Calculated properties

Crystal & Space group & Theory & Result \\
\hline
rhombohedral elemental antimony & No. 166 & HSE06 with spin-orbit coupling & signed inversion gap at the HSE06 level (positive if normal, negative if inverted) -1.65 eV; E_g (HSE06+SOC) 0.00 eV; topological energy gap from the HSE06 hybrid functional 0.00 eV \\
CaLaAgSb2 & No. 36 & DFT-r2SCAN & formation enthalpy -1.00 eV per atom \\
BaSrZnGe & F-43m & DFT-r2SCAN & atomic volume 30.9 A^3/atom \\
Be5Te4Se & No. 119 & DFT-HSE06 & calculated band gap E_g 2.60 eV \\